Calculated properties

Calculations on migration of fluorine in the plane of the coincidence interface between Ir(111) and the Ti-terminated (111) face of TiN (commensurate 16:13 interface supercell, rotated 13.9°, TiN strained 0.8%/0.8%) with RPBE (remark: the same calculation in r2SCAN missed its lab check; an idealized interface; metastable, as the host can rebuild around the defect) yield a migration barrier of the pair of substitutional F and a vacancy on Ir sites (along [-101]) of 2.70 eV and a migration barrier of the pair of substitutional F and a vacancy on Ir sites (along [1-21]) of 2.70 eV.